S diffusion in bulk Ir by RPBE (remark: the same calculation in r2SCAN missed its lab check) => relative energy of substitutional S, referenced to the most stable S state there 0.00 eV, relative energy of the substitutional S–vacancy pair on Ir sites, referenced to the most stable S state there 0.80 eV
S diffusion along the coincidence interface of Cu(111) with two sheets of graphene, matched at 12:13 surface cells, rotated by 16.1°, graphene strained by -1.5% and -1.5% by rev-vdW-DF2 (remark: the same calculation in r2SCAN missed its lab check; an idealized interface) => relative energy of substitutional S, referenced to the most stable S state there 0.00 eV, relative energy of the substitutional S–vacancy pair on Cu sites, referenced to the most stable S state there 0.48 eV, energy of interstitial or interstitialcy S above the most favourable S configuration there 0.62 eV